{"formula": "ZnBeMn2Ga4Mo3O16", "sg": "P3m1", "xc": "hybrid DFT (HSE06)", "theoretical E_g (direct) [eV]": 2.32, "theoretical E_g (with SOC) [eV]": 2.31, "crystal density [g/cm^3]": 5.82, "E_hull (compound itself excluded from the hull) [meV atom⁻¹]": 33}